Calculated properties

## clean (10-10) surface of AlN, surface Al atom (bonded to 3 N, and to Ru of the adsorbate; 0.2 Å below the adsorbate-free surface's top heavy atom; one of 2 alike) beside adsorbed RuCp2 (with a ligand detached from its metal), coverage 1.08 × 10¹⁴ cm⁻²
HSE06 ΔSCF on r²SCAN+rVV10 geometries results
remark: its lab check passed, but had no case like this; partly dissociated, with a bond stretched by over 18%
Al 2p3/2 chemical shift referenced to the substrate's own Al 2p3/2 line: 0.84 eV

## hydroxylated α-Al2O3(1-102), with 4.1 terminal OH and 4.1 bridging OH per nm², surface Al atom (bonded to 5 O, and to S of the adsorbate; 1.6 Å below the adsorbate-free surface's top heavy atom) beside intact adsorbed EtSH, coverage 0.82 per nm²
r²SCAN ΔSCF on r²SCAN+rVV10 geometries results
remark: its lab check passed, but had no case like this; at best metastable, as a reacted form is lower
Al 2p3/2 chemical shift referenced to the substrate's own Al 2p3/2 line: 0.09 eV
initial-state contribution to the substrate-referenced aluminum 2p3/2 binding-energy shift: 0.15 eV
Al 2p3/2 XPS shift due to final-state effects, measured from the substrate's own peak: -0.06 eV